DFT results

Within HSE06, NaLaHfSnO6 in R3 (remark: doubtful: it includes the strain energy of another functional's geometry) is found to have an enthalpy of mixing ΔH_mix from the R3 end members NaLaSn2O6 and NaLaHf2O6 of -10.54 meV/atom.